crystal	space group	case	theory	remark	result
reaction Ru(hfac)2(CO)2* → Ru(CF3C(O)CC(CF3)O)(hfac)(CO)2* + H* on Ru(0001) precovered with 13.2 Al per nm²	-	1.59 nm² cell, hfac: hexafluoroacetylacetonate	RPBE//rev-vdW-DF2	the surface itself rearranges; an adsorbed state may be short-lived; the barrier may be too high, as the path starts above the reactants' lowest state; the layer rearranges into a higher form than its reference, and a lower one may exist; the search may have missed a lower arrangement of the layer	activation barrier from the adsorbed reactant 1.99 eV
bare GaP(110) surface	-	etch step *GaF2 + HF(g) → *GaF2-F + H (on 1 P), where F is shared with Ga (HF splitting its H-F bond; once the site has reacted with 2 HF), surface area of 1.25 nm² per cell	transition-state theory on r²SCAN+rVV10	not checked against measurements; a barrierless path may exist	log10 of the rate constant of crossing the barrier in s⁻¹ (from an intermediate, 25 °C) 3.4; log10 of the rate constant of crossing the barrier in s⁻¹ (from an intermediate, 250 °C) 7.3; log10 of the rate constant of crossing the barrier in s⁻¹ (from an intermediate, 600 °C) 9.3
a-GaZnO (Ga:Zn = 2:1)	-	O atom (bonded to 3 Ga and 1 Zn; to 2 Ga and 1 Zn without the defect; 3.85 Å from the defect) at interstitial H (charge -1; as H on metal; nearest metals Ga at 1.5 Å, Zn at 2.4 Å, Ga at 2.5 Å, Ga at 2.9 Å and Ga at 3.3 Å)	HSE06 on r²SCAN geometries	such values missed their lab check; a learned potential made the glass; usually not the lowest form at this charge	quadrupole coupling C_Q of ¹⁷O 3.24 MHz
surface-bound atomic silicon on platinum (111)	-	2.1 Si/nm², most stable site	RPBE on rescaled rev-vdW-DF2 geometries	the same calculation in rev-vdW-DF2 missed its lab check on pure metals	adsorption energy (Si taken from solid Si, negative if exothermic) -1.52 eV
corundum (Al2O3)	-	defect pair of yttrium on the aluminum site and nitrogen on the oxygen site, charge 0, spin 1/2, about C1 symmetry, nucleus: Al with 5 O at 1.86 to 2.00 Å and 1 N at 1.88 Å, 1.88 Å from the atom with the most spin	DD-PBE0 on HSE06 geometries	-	quadrupole coupling eQVzz/h of ²⁷Al -7.63 MHz; net spin on the atom (in its Voronoi cell) -0.001 electrons
Pd2Si	P-62m	Co on Pd's site, the lowest of the inequivalent sites	r2SCAN	not checked against measurements	solution energy (against bulk Co and bulk Pd) 0.98 eV
indium-doped ZrO2 in the polar Pca2_1 phase, In on 6.25% of cation sites with compensating V_O on 1.56% of O sites	-	(001)-oriented film at 0% epitaxial strain, biaxial, one Zr30In2O63 special quasirandom structure, uniform switching through the Pbcm phase, oxygen ions passing through the cation planes	r²SCAN+rVV10	-	volume per cation site (at the transition state) 33.44 Å³; calculated band gap (at the transition state) 3.8 eV
wurtzite GaN	P6_3mc	strontium on the gallium site, charge 0, spin 1/2, about Cs symmetry, nucleus: Ga with 4 N at 1.92 to 1.96 Å, 1.96 Å from the atom with the most spin, mean of 2 alike	HSE06	the isotropic part lacks core polarization	principal ⁶⁹Ga hyperfine value (smallest in size) -83.3 MHz; principal ⁶⁹Ga hyperfine value (middle in size) -84.6 MHz; principal ⁶⁹Ga hyperfine value (largest in size) -87.7 MHz
single Mo adatom on the Al_0.75W_0.25 top layer of Al(111)	-	-	RPBE	not checked against measurements; the adatom is partly embedded, or the surface buckles under it; the added element's arrangement is assumed	hopping diffusion barrier in the easiest direction 2.189 eV; barrier for exchange with a surface atom 0.845 eV
lone Pd ad-atom on Rh(100)	-	-	r²SCAN+rVV10	the program warned about an electronic state	distance to the nearest Rh atom (at the easiest hop's saddle) 2.47 Å; height above the clean surface's outermost atom (at the easiest hop's saddle) 2.00 Å; Bader charge (at the easiest hop's saddle) -0.04 e; magnitude of its Hirshfeld spin moment (at the easiest hop's saddle) 0.00 μB
amorphous indium tin zinc oxide (In:Sn:Zn = 4:1:1 in atomic ratio) with interstitial hydrogen	-	charge state -1, H bonded to two In atoms (1.85 and 2.27 Å), closest O 2.66 Å away from H	r2SCAN	a learned potential made the glass; this method's wavenumbers just missed their lab check	highest harmonic wavenumber of H 1411 cm-1; Bader charge of H -0.45 e
N on Si's site with added H near the interface of pseudomorphic Si0.5Ge0.5 on Si(001)	-	at a depth of 3.1 Å in the Si from interface 1	r2SCAN	one site in one model; this method missed its lab check	Si-H bond length (charge state 0) 1.471 Å; harmonic Si-H stretch wavenumber (charge state 0) 2269 cm-1; anharmonic Si-H stretch wavenumber (charge state 0) 2175 cm-1; harmonic Si-D stretch wavenumber (charge state 0) 1633 cm-1; anharmonic Si-D stretch wavenumber (charge state 0) 1585 cm-1
fluorinated (-111) face of monoclinic-phase HfO2 carrying 18.3 fluorine atoms per square nanometer	-	surface F atom (bonded to Hf; 0.5 Å below the adsorbate-free surface's top heavy atom) beside intact adsorbed ZnEt2, adsorption density 0.76 nm⁻²	PBEsol ΔSCF on r²SCAN+rVV10 geometries	its lab check passed, but had no case like this; the surface is metastable, as it has a lower form; a bond of the surface opens	core-level F 1s binding energy (from the vacuum level of the adsorbate-free surface, calibrated to one measured line) 691.01 eV
beta-Ga2O3	-	defect pair of interstitial oxygen and silicon on the gallium site, charge -1, at a 4-fold site of Ga, C1 symmetry, local vibrational mode: the 3rd highest of 3	r2SCAN	its lab check passed, but had no case like this; the structure may be metastable in r2SCAN; may lie within the host's longitudinal optical band	isotope shift of the harmonic wavenumber (³⁰Si in place of ²⁸Si at the defect's Si) -2.4 cm-1; isotope shift of the harmonic wavenumber (¹⁸O in place of ¹⁶O at the defect's O) -3.9 cm-1
second intermediate formed when OH⁻ cleaves the Si-Si bond of SiF3-SiH2F (cluster model of silicon) in water	-	3 further explicit waters, etchant at 1 mol/L, associative path; at this point: with the bond broken and a new group on the center	ωB97M-V/SMD//B3LYP-D4	-	intrinsic atomic orbital charge on the central Si 2.12 e; intrinsic atomic orbital charge on the leaving Si 0.23 e; Si-O Wiberg bond order (new bond) 0.90
substitutional Ga on the As site near the interface of Al2O3 on cation-terminated In0.5Ga0.5As(001)	-	in In0.5Ga0.5As, 4.7 Å from Al2O3/In0.5Ga0.5As interface 2, lower cation-terminated In0.5Ga0.5As(001) face, site coordinated by 2 Ga and 2 In	HSE06	one site in one model; shallow levels aren't counted	stable charge with the Fermi level at the VBM of In0.5Ga0.5As 0.00 e; stable charge with the Fermi level at the CBM of In0.5Ga0.5As -1 e
gaseous AlCl2(NH2)	-	name: amidodichloroaluminium	binary-encounter-Bethe (BEB) theory on G0W0 levels//ωB97X-D3(BJ)	not checked against measurements	total electron-impact ionization cross section at 12 eV 0.136 Å²; total electron-impact ionization cross section at 15 eV 1.61 Å²; total electron-impact ionization cross section at 20 eV 4.58 Å²; total electron-impact ionization cross section at 30 eV 8.51 Å²; total electron-impact ionization cross section at 50 eV 11.5 Å²; total electron-impact ionization cross section at 70 eV 12.0 Å²
Ge substituting for Al at the Σ3 (112)[1-10] symmetric tilt grain boundary in CsCl-type RhAl	-	one solute atom per 0.87 nm²	PBEsol	not checked against measurements	Rice-Wang change in the work of separation per solute atom (negative if embrittling) (solute at its most stable site on either fracture surface) -1.00 eV
S out-diffusion at Si-terminated PtSi(011)	-	lattice setting b < a < c, 1.3 × 10¹⁴ S atoms/cm², initial state the most stable site at depth ≤ 2.37 Å, final state the most stable surface site	rev-vdW-DF2 + harmonic transition-state theory	not checked against measurements; a host atom moved far off its site; metastable, as a structure with a displaced host atom lies lower; the saddle leads to a state with a displaced host atom	log10 of the rate constant in s⁻¹ (200 °C) 12.5; log10 of the rate constant in s⁻¹ (300 °C) 12.6; log10 of the rate constant in s⁻¹ (400 °C) 12.6
oxygen at an interstitial site near the junction of orthorhombic-phase Hf0.5Zr0.5O2(100) and amorphous SiO2	-	0.2 Å into the orthorhombic Hf0.5Zr0.5O2 from interface 1, bonded to 1 Hf + 2 Zr at charge +1, bonded to 1 Hf + 2 Zr at charge -2	r2SCAN	one site in one model; the defect moves or rebonds away from this site; the same calculation in HSE06 missed its lab check	effective correlation energy U (charge 0) 0.79 eV; effective correlation energy U (charge -1) -1.25 eV
O3≡Si• dangling bond near the SiO2/Si0.75Ge0.25(110) interface, with the Si0.75Ge0.25 pseudomorphically strained to Si	-	4.3 Å into the amorphous SiO2 from interface 2, total charge 0, reaction: Si-F + H2O → Si-OH + HF	HISS	one path at one site in one model; not checked against measurements	forward barrier 1.39 eV; reverse barrier 0.84 eV; reaction energy (final less initial state) 0.55 eV
niobium nitride (Nb2N)	P-31m	cadmium on the nitrogen site, energetically preferred site among the inequivalent ones	RPBE on r²SCAN geometries	not checked against measurements	solution energy (against bulk Cd and N2) 8.79 eV
B (interstitial) at the Al3Sc/TiN coincidence interface ((111)∥(111), N-terminated TiN)	-	Γ = 1/0.87 atoms/nm², 1:4 interface supercell, twisted by 0°, TiN lattice strained -3.4% and -3.4%	PBEsol	the same calculation in r2SCAN missed its lab check; an idealized interface, with no sites tried inside the TiN; the conductor would break within itself first	Rice-Wang change in the work of separation per solute atom (negative if embrittling) (solute on the Al3Sc fracture surface) -0.78 eV
a Si dangling bond (backed by two Si and one O) near the interface of HfO2 on Si(001)	-	0.4 Å into the Si from interface 1, the upper (001) face of Si against HfO2, total charge 0, reaction: Si• + HCl → Si-Cl + H	HSE06	one path at one site in one model; the released atom ends up bonded, not free; an end point may not be fully relaxed; the path dips below its start; not checked against measurements	energy of the initial state relative to the neutral dangling bond alone and HCl in the gas 1.09 eV
atomic N adsorbed on hydroxylated MgO(111), with 13.1 bridging OH per nm²	-	1.09/nm² coverage	r²SCAN+rVV10	at best metastable, as a reacted form is lower in r2SCAN+rVV10	shortest hydrogen bond (O-H···N, from the surface's H to the acceptor) 2.38 Å
amorphous In2O3	-	In atom (bonded to 5 O; to 4 O without the defect; 2.54 Å from the defect) at interstitial H (charge -1; as a hydroxyl; nearest metals In at 2.5 Å, In at 2.6 Å, In at 2.8 Å, In at 2.9 Å and In at 3.0 Å)	HSE06 on r²SCAN geometries	such values missed their lab check, which had only other elements; a learned potential made the glass; it may ionize in a larger cell; metals trap two of the electrons, and in HSE06 such forms are almost never as stable as charge +1; includes a lasting rearrangement of the glass	quadrupole coupling C_Q of ¹¹⁵In -267 MHz
SnS2-supported ZrSSe layer (Se-Zr-S bottom to top) in the registry halfway between AbC AcB and AbC BaC	-	anion positions in capital letters, lowest plane first, strained to remove the lattice mismatch	HSE06-D3(BJ) on r²SCAN+rVV10 geometries	not checked against measurements	electrostatic potential step (vacuum above minus below) 28.6 mV
otherwise hydrogen-saturated 2×1 silicon (001) surface	-	band of the rock of GeH3 bonded to Ge (2 modes per cell) at the reacting site after the step Ge2H6(g) → Ge2H5* + H* (at the two atoms of one dimer (bare Si and bare Ge)), in-plane cell area of 2.4 nm²	PBEsol	not checked against measurements; the product may have lower forms; rough, from few k-points	infrared intensity (per cell, summed over both in-plane directions) 31 km/mol
hafnium zirconium oxide (HfZrO4)	Pc	defect pair of titanium on the hafnium site and lanthanum on the zirconium site, polar orthorhombic phase, Hf and Zr in alternate (001) planes, charge 0, spin 1/2, about C1 symmetry, nucleus: Hf with 7 O at 2.01 to 2.32 Å, 2.14 Å from the atom with the most spin	r²SCAN on HSE06 geometries	a lower, rearranged state exists; the isotropic part lacks core polarization	isotropic ¹⁷⁷Hf hyperfine coupling a -5.56 MHz; axial ¹⁷⁷Hf hyperfine coupling b (A∥ = a + 2b) 2.20 MHz
reaction Mo(PhEt)2* → Mo(PhEt)* + PhEt* on Mo(110) precovered with 9.1 CO per nm²	-	1.75 nm² cell, PhEt: ethylbenzene	rev-vdW-DF2	this method missed its lab check on clean surfaces' barriers; includes a transfer of charge that depends on the cell, and is probably overstated; the path may rise further; only an estimate, as no saddle converged	activation barrier from the adsorbed reactant 0.96 eV
a-InGaZnO4 with OH coverage of 6.9 nm⁻²	-	surface O atom (bonded to Ga and In; accepting an H bond from N; 0.4 Å below the adsorbate-free surface's top heavy atom) beside reacted SiH2(NEt2)2 (turned into C8H23N2Si (with H from the slab, on Ga and O)), adsorption density 0.43 nm⁻²	r²SCAN+rVV10	one small patch, and a learned potential made the glass; the surface is metastable, as it has a lower form; other products may be lower	bond length O-Ga 1.85 Å; bond length O-In 2.02 Å; hydrogen-bond length from H to its acceptor (accepted from N) 1.69 Å
gaseous CuCl(OH)	-	name: chloro(hydroxo)copper	binary-encounter-Bethe (BEB) theory on G0W0 levels//ωB97X-D3(BJ)	not checked against measurements	electron-impact ionization rate coefficient (Maxwellian electrons, kT = 2 eV) 1.3e-16 m³/s; electron-impact ionization rate coefficient (Maxwellian electrons, kT = 3 eV) 1.3e-15 m³/s; electron-impact ionization rate coefficient (Maxwellian electrons, kT = 5 eV) 9.1e-15 m³/s; electron-impact ionization rate coefficient (Maxwellian electrons, kT = 10 eV) 5e-14 m³/s